Simulation summary

* tetragonal (P42/nmc) Hf0.5Zr0.5O2 with Al on 6.25% of the cation sites, compensating vacancies on 1.56% of the O sites and uncompensated vacancies on 1.56% of the O sites, stress-free, one quasi-random Hf15Zr15Al2O62 cell: PBEsol (remark: not checked against measurements) shortest edge of the pseudocubic cell 5.037 Å, middle edge of the pseudocubic cell 5.039 Å, longest edge of the pseudocubic cell 5.148 Å
* P21/c monoclinic phase of ZrO2 with Ni dopants at 3.12% of cation sites and charge-neutralizing O vacancies at 1.56% of sites, stress-free, one quasi-random Zr31NiO63 cell: LDA (remark: not checked against measurements) shortest edge of the pseudocubic cell 5.092 Å, middle edge of the pseudocubic cell 5.160 Å, longest edge of the pseudocubic cell 5.257 Å
* Si-substituted Pbcn HfO2 (3.12% of cation sites) containing uncompensated O-site vacancies on 1.56% of O sites, stress-free, one quasi-random Hf31SiO63 cell: r2SCAN+rVV10 (remark: not checked against measurements) shortest edge of the pseudocubic cell 4.898 Å, middle edge of the pseudocubic cell 5.167 Å, longest edge of the pseudocubic cell 5.696 Å
* monoclinic (P21/c) ZrO2 with La on 6.25% of the cation sites and compensating vacancies on 1.56% of the O sites, clamped to the polar phase's (001) plane at +2% biaxial strain, in its own lowest orientation, one quasi-random Zr30La2O63 cell: PBEsol (remark: not checked against measurements) shortest edge of the pseudocubic cell 5.178 Å, middle edge of the pseudocubic cell 5.178 Å, longest edge of the pseudocubic cell 5.390 Å
* Ge:Hf0.5Zr0.5O2 in the antipolar Pbca phase, 6.25 cation% Ge, clamped to the polar phase's (001) plane at +3% biaxial strain, in its own lowest orientation, one quasi-random Hf15Zr15Ge2O64 cell: r²SCAN (remark: not checked against measurements) shortest edge of the pseudocubic cell 4.892 Å, middle edge of the pseudocubic cell 5.179 Å, longest edge of the pseudocubic cell 5.461 Å
* Te-substituted ZrO2 (monoclinic, P21/c) with a Te cation fraction of 6.25%, stress-free, one quasi-random Zr30Te2O64 cell: LDA (remark: not checked against measurements) shortest edge of the pseudocubic cell 5.109 Å, middle edge of the pseudocubic cell 5.182 Å, longest edge of the pseudocubic cell 5.277 Å
* P21/c monoclinic phase of HfO2 with Mg dopants at 3.12% of cation sites and charge-neutralizing O vacancies at 1.56% of sites, clamped to the polar phase's (111) plane at 0% biaxial strain, in its own lowest orientation, one quasi-random Hf31MgO63 cell: LDA (remark: not checked against measurements; the monoclinic phase is strongly distorted) shortest edge of the pseudocubic cell 5.007 Å, middle edge of the pseudocubic cell 5.117 Å, longest edge of the pseudocubic cell 5.323 Å
* Hf0.5Zr0.5O2:Al (Pca2₁, 6.25% cation-site substitution, 1.56% of O sites vacant for charge balance), clamped to the polar phase's (111) plane at +1% biaxial strain, in its own lowest orientation, one quasi-random Hf15Zr15Al2O63 cell: r2SCAN+rVV10 (remark: not checked against measurements) shortest edge of the pseudocubic cell 5.032 Å, middle edge of the pseudocubic cell 5.060 Å, longest edge of the pseudocubic cell 5.269 Å
* antipolar orthorhombic (Pbca) HfO2 with Y on 12.5% of the cation sites and Ta on 12.5% of the cation sites, stress-free, one quasi-random Hf24Y4Ta4O64 cell: r2SCAN+rVV10 (remark: not checked against measurements) shortest edge of the pseudocubic cell 5.014 Å, middle edge of the pseudocubic cell 5.072 Å, longest edge of the pseudocubic cell 5.231 Å
* polar orthorhombic HfO2 (space group 29) with a cation-site Ce fraction of 6.25%, clamped to the polar phase's (111) plane at +1% biaxial strain, in its own lowest orientation, one quasi-random Hf30Ce2O64 cell: r2SCAN+rVV10 (remark: not checked against measurements) shortest edge of the pseudocubic cell 5.071 Å, middle edge of the pseudocubic cell 5.092 Å, longest edge of the pseudocubic cell 5.273 Å
* P42/nmc tetragonal ZrO2, Mg on 3.12% of cation sites, compensating O vacancies on 1.56% of O sites, clamped to the polar phase's (111) plane at +3% biaxial strain, in its own lowest orientation, one quasi-random Zr31MgO63 cell: r2SCAN+rVV10 (remark: not checked against measurements; the tetragonal cell is distorted, and is tetragonal only on average) shortest edge of the pseudocubic cell 5.121 Å, middle edge of the pseudocubic cell 5.143 Å, longest edge of the pseudocubic cell 5.254 Å
* tetragonal P42/nmc Hf0.5Zr0.5O2 with Al and Ta substituting 6.25% and 6.25% of the cations, respectively, clamped to the polar phase's (001) plane at -2% biaxial strain, in its own lowest orientation, one quasi-random Hf14Zr14Al2Ta2O64 cell: PBEsol (remark: not checked against measurements; the tetragonal cell is distorted, and is tetragonal only on average) shortest edge of the pseudocubic cell 4.896 Å, middle edge of the pseudocubic cell 5.138 Å, longest edge of the pseudocubic cell 5.248 Å
* antipolar orthorhombic (Pbca) ZrO2 with Ti on 9.38% of the cation sites, stress-free, one quasi-random Zr29Ti3O64 cell: LDA (remark: not checked against measurements) shortest edge of the pseudocubic cell 4.954 Å, middle edge of the pseudocubic cell 5.006 Å, longest edge of the pseudocubic cell 5.184 Å
* Si:Hf0.5Zr0.5O2 in the antipolar Pbca phase, 6.25 cation% Si, clamped to the polar phase's (001) plane at +1% biaxial strain, in its own lowest orientation, one quasi-random Hf15Zr15Si2O64 cell: LDA (remark: not checked against measurements) shortest edge of the pseudocubic cell 4.898 Å, middle edge of the pseudocubic cell 5.029 Å, longest edge of the pseudocubic cell 5.279 Å
* antipolar orthorhombic (Pbca) ZrO2 with Al on 6.25% of the cation sites and F on 3.12% of the anion sites, stress-free, one quasi-random Zr30Al2O62F2 cell: r²SCAN (remark: not checked against measurements) shortest edge of the pseudocubic cell 5.034 Å, middle edge of the pseudocubic cell 5.088 Å, longest edge of the pseudocubic cell 5.234 Å
* Ce-doped t-ZrO2 (P42/nmc, 12.5% Ce on cation sites), clamped to the polar phase's (111) plane at -2% biaxial strain, in its own lowest orientation, one quasi-random Zr28Ce4O64 cell: r2SCAN+rVV10 (remark: not checked against measurements) shortest edge of the pseudocubic cell 5.107 Å, middle edge of the pseudocubic cell 5.113 Å, longest edge of the pseudocubic cell 5.235 Å
* antipolar orthorhombic (Pbca) ZrO2 with Gd on 3.12% of the cation sites, Sc on 3.12% of the cation sites and compensating vacancies on 1.56% of the O sites, stress-free, one quasi-random Zr30GdScO63 cell: r²SCAN (remark: not checked against measurements) shortest edge of the pseudocubic cell 5.053 Å, middle edge of the pseudocubic cell 5.118 Å, longest edge of the pseudocubic cell 5.273 Å
* Sn-doped Pbcn ZrO2 (37.5 cat.% Sn), stress-free, one quasi-random Zr20Sn12O64 cell: PBEsol (remark: not checked against measurements) shortest edge of the pseudocubic cell 4.931 Å, middle edge of the pseudocubic cell 5.197 Å, longest edge of the pseudocubic cell 5.680 Å
* Hf0.5Zr0.5O2 + 12.5 at.% Ga + 12.5 at.% Nb (cation basis), orthorhombic Pbca, antipolar, stress-free, one quasi-random Hf12Zr12Ga4Nb4O64 cell: LDA (remark: not checked against measurements) shortest edge of the pseudocubic cell 4.917 Å, middle edge of the pseudocubic cell 4.977 Å, longest edge of the pseudocubic cell 5.145 Å
* Hf0.5Zr0.5O2:La (Pca2₁, 6.25% cation-site substitution, 1.56% of O sites vacant for charge balance), clamped to the polar phase's (001) plane at +2% biaxial strain, in its own lowest orientation, one quasi-random Hf15Zr15La2O63 cell: r²SCAN (remark: not checked against measurements) shortest edge of the pseudocubic cell 5.028 Å, middle edge of the pseudocubic cell 5.179 Å, longest edge of the pseudocubic cell 5.404 Å
* monoclinic (P21/c) ZrO2, clamped to the polar phase's (111) plane at +2% biaxial strain, in its own lowest orientation: LDA (remark: not checked against measurements) shortest edge of the pseudocubic cell 4.921 Å, middle edge of the pseudocubic cell 5.071 Å, longest edge of the pseudocubic cell 5.300 Å
* P42/nmc tetragonal modification of Hf0.5Zr0.5O2, clamped to the polar phase's (101) plane at 0% biaxial strain, in its own lowest orientation, one quasi-random Hf16Zr16O64 cell: LDA (remark: not checked against measurements) shortest edge of the pseudocubic cell 4.997 Å, middle edge of the pseudocubic cell 5.027 Å, longest edge of the pseudocubic cell 5.119 Å
* silicon and cerium co-doped HfO2, monoclinic P21/c polymorph, 6.25% and 6.25% of cation sites respectively, stress-free, one quasi-random Hf28Si2Ce2O64 cell: r²SCAN (remark: not checked against measurements) shortest edge of the pseudocubic cell 5.131 Å, middle edge of the pseudocubic cell 5.135 Å, longest edge of the pseudocubic cell 5.376 Å
* orthorhombic ZrO2 (Pbcn, nonpolar) doped with 12.5 cation% Sc and 6.25 anion% F, stress-free, one quasi-random Zr28Sc4O60F4 cell: PBEsol (remark: not checked against measurements) shortest edge of the pseudocubic cell 4.972 Å, middle edge of the pseudocubic cell 5.208 Å, longest edge of the pseudocubic cell 5.680 Å
* P21/c monoclinic phase of ZrO2 with B dopants at 12.5% of cation sites and charge-neutralizing O vacancies at 3.12% of sites, stress-free, one quasi-random Zr28B4O62 cell: LDA (remark: not checked against measurements) shortest edge of the pseudocubic cell 5.097 Å, middle edge of the pseudocubic cell 5.129 Å, longest edge of the pseudocubic cell 5.245 Å
* Te-doped t-HfO2 (P42/nmc, 12.5% Te on cation sites), stress-free, one quasi-random Hf28Te4O64 cell: r2SCAN+rVV10 (remark: not checked against measurements; the tetragonal cell is distorted, and is tetragonal only on average) shortest edge of the pseudocubic cell 5.096 Å, middle edge of the pseudocubic cell 5.141 Å, longest edge of the pseudocubic cell 5.260 Å
* Sr:Hf0.5Zr0.5O2 in the antipolar Pbca phase, 6.25 cation% Sr, with compensating V_O on 3.12% of O sites, stress-free, one quasi-random Hf15Zr15Sr2O62 cell: r²SCAN (remark: not checked against measurements) shortest edge of the pseudocubic cell 5.031 Å, middle edge of the pseudocubic cell 5.131 Å, longest edge of the pseudocubic cell 5.278 Å
* Sr:ZrO2 in the antipolar Pbca phase, 3.12 cation% Sr, with compensating V_O on 1.56% of O sites, clamped to the polar phase's (111) plane at -2% biaxial strain, in its own lowest orientation, one quasi-random Zr31SrO63 cell: r²SCAN (remark: not checked against measurements) shortest edge of the pseudocubic cell 5.025 Å, middle edge of the pseudocubic cell 5.092 Å, longest edge of the pseudocubic cell 5.246 Å
* antipolar orthorhombic (Pbca) ZrO2 where Si occupies 6.25% of the cation sites and uncompensated vacancies occupy 3.12% of the O sites, stress-free, one quasi-random Zr30Si2O62 cell: r²SCAN (remark: not checked against measurements) shortest edge of the pseudocubic cell 5.026 Å, middle edge of the pseudocubic cell 5.103 Å, longest edge of the pseudocubic cell 5.246 Å
* Ca:Hf0.5Zr0.5O2 in the antipolar Pbca phase, 3.12 cation% Ca, with compensating V_O on 1.56% of O sites, clamped to the polar phase's (111) plane at -2% biaxial strain, in its own lowest orientation, one quasi-random Zr16Hf15CaO63 cell: r2SCAN+rVV10 (remark: not checked against measurements) shortest edge of the pseudocubic cell 4.989 Å, middle edge of the pseudocubic cell 5.055 Å, longest edge of the pseudocubic cell 5.209 Å
* Ba:ZrO2 in the antipolar Pbca phase, 3.12 cation% Ba, with compensating V_O on 1.56% of O sites, clamped to the polar phase's (111) plane at +3% biaxial strain, in its own lowest orientation, one quasi-random Zr31BaO63 cell: PBEsol (remark: not checked against measurements) shortest edge of the pseudocubic cell 5.114 Å, middle edge of the pseudocubic cell 5.158 Å, longest edge of the pseudocubic cell 5.333 Å
* P42/nmc tetragonal ZrO2, Y on 18.8% of cation sites, compensating O vacancies on 4.69% of O sites, stress-free, one quasi-random Zr26Y6O61 cell: PBEsol (remark: nearer to cubic than to tetragonal) shortest edge of the pseudocubic cell 5.124 Å, middle edge of the pseudocubic cell 5.127 Å, longest edge of the pseudocubic cell 5.130 Å